Computed values

- extra oxygen atom in an interstitial position near the SiO2/SiC(11-20) boundary (4H polytype), on the amorphous SiO2 side of interface 2 at 0.4 Å, 1 C + 2 Si neighbours in the 0 state and 2 Si in the -2 state: HISS (remark: one site in one model; its rebonding leaves an atom further out short of a bond; its depth differs with its charge; the same calculation in HSE06 missed its lab check) 0/-1 CTL referenced to the 4H-SiC VBM 2.01 eV, -1/-2 CTL referenced to the 4H-SiC VBM 2.44 eV